Simulation summary

Q: What does PBEsol ΔSCF on r2SCAN+rVV10 geometries give for a surface Al atom (bonded to 3 O, and to N of the adsorbate; 0.3 Å above the adsorbate-free surface's top heavy atom; one of 3 alike) beside intact adsorbed W(NtBu)2(NMe2)2 on bare α-Al2O3(0001) (coverage 0.73 per nm²) (remark: its lab check passed, but had no case like this)?
A: The core-level Al 2p3/2 binding-energy shift (relative to the substrate's own line) is -0.41 eV.